According to r²SCAN, IrLa4O7 [C2/m] (remark: the magnetic order is undecided) has a net moment of 0.03 μB per atom. According to the study of a defect in HSE06 (with r2SCAN+rVV10's lattice and size correction), a vanadium-on-Cd substitution in Cd4TeSe2S [I-42m] has a defect's donor level by HSE06, below the conduction-band bottom of 0.45 eV and a defect's deepest level by HSE06, from the nearer band edge of 0.45 eV.